MgHg₅Se₆ (R32, No. 155) (in the unit cell of MgPb₅Se₆) was studied in r²SCAN, where its near-Fermi-level density of states (DOS, window half-width ≈ 0.4 eV) equals 0.281 states/eV per atom. Within GFN1-xTB (tight binding), Ge₃Si₂C (P3m1, No. 156) (biaxially strained by +2% in the (101̄0) plane) is found to have a near-Fermi-level density of states (DOS, window half-width ≈ 0.4 eV) of 0.212 states/eV per atom, a strain energy E_s of 6.709 meV/atom and an average in-plane stress (σ_xx + σ_yy)/2 (tensile > 0) of 2.663 GPa. Within PBEsol, CrPt (P4/mmm, No. 123) is found to have a near-Fermi-level density of states (DOS, window half-width ≈ 0.4 eV) of 0.949 states/eV per atom and a max. atomic spin moment m_s of 1.777 Bohr magnetons. Experimentally, CrPt (CuAuI type, P4/mmm) has an ordered moment of 2.24 μB (for Cr, 300 K, atomically ordered). Ba₂CuFeO₃S (P4/nmm, No. 129) (biaxially strained by -2.4% in the (100) plane) was studied in r²SCAN, where its near-Fermi-level density of states (DOS, window half-width ≈ 0.4 eV) equals 0.143 states/eV per atom, its spin polarization near the Fermi level equals -31.69 %, its max. atomic spin moment m_s equals 3.978 Bohr magnetons, its strain energy E_s equals 9.227 meV/atom and its average in-plane stress (σ_xx + σ_yy)/2 (tensile > 0) equals -3.658 GPa. CaMgW₄O₁₀ (Amm2, No. 38) (in the unit cell of CaMgV₄O₁₀) was studied in r²SCAN, where its near-Fermi-level density of states (DOS, window half-width ≈ 0.4 eV) equals 0.258 states/eV per atom. Within WC, Mn₂Ag₂AsS₆ (C2/m, No. 12) (ordering with C2/m symmetry, 67% of pairs unlike) (remark: not the ground state) is found to have a near-Fermi-level density of states (DOS, window half-width ≈ 0.4 eV) of 0.541 states/eV per atom, a spin polarization near the Fermi level of -54.30 % and a max. atomic spin moment m_s of 1.829 Bohr magnetons. Hf₆AlGa₂N₃ (C2/m, No. 12) was studied in AM05, where its near-Fermi-level density of states (DOS, window half-width ≈ 0.4 eV) equals 0.341 states/eV per atom. HfZrV2Se8 (P2/m) (at 1 GPa) was studied in rev-vdW-DF2, where its near-Fermi-level density of states (DOS, window half-width ≈ 0.4 eV) equals 0.514 states/eV per atom, its spin polarization near the Fermi level equals 55.78 % and its max. atomic spin moment m_s equals 1.208 Bohr magnetons. Within BEEF-vdW, CoPtAl₂ (R3, No. 146) is found to have a near-Fermi-level density of states (DOS, window half-width ≈ 0.4 eV) of 0.654 states/eV per atom. Within r²SCAN, diiron silicide (P4/mmm, No. 123) (FM) is found to have a near-Fermi-level density of states (DOS, window half-width ≈ 0.4 eV) of 0.526 states/eV per atom, a spin polarization near the Fermi level of -36.34 % and a max. atomic spin moment m_s of 2.803 Bohr magnetons. Ta₂WTiSe₈ (P6̄m2, No. 187) was studied in r2SCAN+D3(BJ), where its near-Fermi-level density of states (DOS, window half-width ≈ 0.4 eV) equals 0.428 states/eV per atom. GaVSe₄ (Pnc2, No. 30) was studied in LDA (remark: doubtful: the average over energy may be far from the value at the Fermi level itself, and can even change the other way), where its near-Fermi-level density of states (DOS, window half-width ≈ 0.4 eV) equals 0.568 states/eV per atom. NiVO₄ (P2/c, No. 13) (uniaxial strain ∥ [010]: -2.25%) was studied in mBEEF, where its near-Fermi-level density of states (DOS, window half-width ≈ 0.4 eV) equals 0.236 states/eV per atom, its spin polarization near the Fermi level equals 91.64 % and its max. atomic spin moment m_s equals 0.895 Bohr magnetons. Co7NiGe4 (C2/m) was studied in HSE06 (remark: doubtful: the cell isn't fully relaxed), where its near-Fermi-level density of states (DOS, window half-width ≈ 0.4 eV) equals 0.253 states/eV per atom, its spin polarization near the Fermi level equals -4.72 % and its max. atomic spin moment m_s equals 1.951 Bohr magnetons. Hf₂TaNbCr₈ (P4̄m2, No. 115) was studied in r²SCAN, where its near-Fermi-level density of states (DOS, window half-width ≈ 0.4 eV) equals 0.644 states/eV per atom, its Hill-averaged shear modulus G_H equals 85.13 GPa, its isotropic Young's modulus in the Voigt–Reuss–Hill (VRH) scheme equals 227.0 GPa, its elastic tensor component C11 equals 344.6 GPa, its elastic tensor component C12 equals 158.4 GPa and its elastic tensor component C13 equals 177.1 GPa. Within HSE12, Hf₃TiRh₄Si₄ (P1̄, No. 2) is found to have a near-Fermi-level density of states (DOS, window half-width ≈ 0.4 eV) of 0.444 states/eV per atom.